Compound; Space group; Case; Theory; Remark; Magnetic moment per atom [Bohr magnetons per atom]
monoclinic FeBi2HfO6; P21/c; -; TM; -; 0.40
tetragonal Co8Fe4Si3Ge; P4/mmm; -; DFT-PBEsol; doubtful: the cells may differ in a second way, such as a distortion that only some of them made, so their differences needn't come from the stated change; 1.16
Li2ReBr6; P-31m; -; r2SCAN+rVV10; not the ground state; 0.33
tetragonal FeSn4(101) surface; P4/mcc; 6.4 Å thick; DFT-r2SCAN; -; 0.32
monoclinic FeCo5B2; P21; -; DFT-PBEsol; -; 0.93
tetragonal Pt4PdNi5(110) surface; P4/mmm; 7.6 Å thick; DFT-HSE06; doubtful: the run may have ended in a false, metastable or unconverged electronic or spin state; 0.77
Mn3Co; P4/mmm; (110) surface, 7.9 Å film; DFT-r2SCAN; -; 3.31
rhombohedral CuAlF6(11-20) surface; R-3; 9.7 Å thick; SOGGA; -; 0.12